crystal & symmetry & theory & D(E) averaged from about 0.4 eV below to about 0.4 eV above E_F [states/eV per atom] \\
\hline
trigonal BaRhBiO6 & #162 & BEEF-vdW & 0.333 \\
trigonal Cd3HfRh8 & #156 & LDA & 0.802 \\